Computed values

- stannic sulfide (I4_1/amd), Ta-for-Sn substitution, 1 in every 8 substituted: PET-OMat-S (machine-learned potential) substitution energy -1.41 eV
- paratellurite (tellurium(IV) oxide), Ca-for-Te substitution, 1 in every 8 substituted: rev-vdW-DF2 (remark: doubtful: it includes the strain energy of another functional's geometry) substitution energy -3.48 eV
- PdAu4Ag4 (I4/mmm), Pt substituting for Ag, 1 in 12: DFT-PBEsol substitution energy 0.23 eV
- TaAu4 (I4/mmm), Nb-for-Ta substitution, 1 in every 5 substituted: MACE-MPA-0 (machine-learned potential) substitution energy -0.14 eV